First-principles data

compound & space group & system & method & remark & result \\
\hline
GaCdBi$_2$ & Fm$\bar{3}$m, no. 225 & - & HSE06 & - & ΔH$_f$ 0.14 eV/atom \\
MnFeAu$_4$Pd$_3$ & P$\bar{1}$, no. 2 & 67% unlike-species pairs, P$\bar{1}$ ordering & HSE06 & doubtful: it includes the strain energy of another functional's geometry & ΔH$_f$ -0.32 eV/atom \\
ordered Ta$_{0.8}$Nb$_{0.2}$C & I4/m, no. 87 & - & r2SCAN+SOC & - & D(E) averaged from about 0.2 eV below to about 0.2 eV above E$_F$ 0.311 states/eV per atom \\
TbRu2GeC & Cmcm & - & PET-OMat-S (machine-learned potential) & - & bulk modulus B$_0$ 167 GPa \\
TiScBr6 & R-3 & - & PBEsol+DMFT & - & long-time d-shell moment in the paramagnet (maximum over sites) 1.005 μ_B; maximum short-time (τ = 0) d-shell moment 1.443 μ_B \\
Sr4Cd5La & P4/mmm & - & PBEsol & - & D(E) averaged from about 0.2 eV below to about 0.2 eV above E$_F$ 0.765 states/eV per atom; VRH shear modulus G 18.35 GPa; VRH Young's modulus 46.12 GPa; elastic constant C$_{11}$ 45.89 GPa; elastic constant C$_{12}$ 24.97 GPa; elastic constant C$_{13}$ 23.70 GPa \\
SrCuSn & P6$_3$/mmc, no. 194 & - & HSEsol & - & volume per atom 26.7 Å³ per atom \\
Pt$_2$Si$_3$ & P6$_3$/mmc, no. 194 & uniaxial strain ∥ [11$\bar{2}$0]: +1%, transverse dimensions constant & OFR2 & - & D(E) averaged from about 0.2 eV below to about 0.2 eV above E$_F$ 0.290 states/eV per atom \\